First-principles data

Compound, Symmetry, Theory, Remark, "Energy of mixing ΔE_mix (reference states: InGaO3 and AlGaO3, both in space group R32) [meV per atom]"
AlInGa2O6, "R3, rhombohedral", PBEsol+D3(BJ), doubtful: it includes the strain energy of another functional's geometry, 0.150